First-principles data

Task: estimate the B3LYP-D4/C-PCM with no outer waters result for the aqueous [Sn(NO<sub>3</sub>)(H<sub>2</sub>O)<sub>3</sub>]⁺ ion (roughly square pyramidal, singlet, ligand bound by 2 O; ligand, in any protonation state: nitrate).
Answer: d<sub>min</sub>(Sn–O_ligand) 2.296 Å, longest bond length from Sn to the ligand's O 2.892 Å, shortest bond distance between tin and an aqua ligand 2.323 Å and largest Sn–O<sub>w</sub> bond distance 2.473 Å